DFT results

Task: estimate the HSE06 ΔSCF on r2SCAN+rVV10 geometries result for a C atom (bonded to H, C and N; one of 2 alike) of intact adsorbed 1,3-dimethylimidazol-2-ylidene on amorphous SiO2 surface at a coverage of 4.1 OH per nm² (adsorbed at a surface density of 0.69 × 10¹⁴ per cm²) (remark: not checked against measurements; one small patch, and a learned potential made the glass; the surface is metastable, as it has a lower form; at best metastable, as a reacted form is lower).
Answer: core-level C 1s binding-energy shift (relative to C bonded to H, C and N in gaseous IMe) 1.24 eV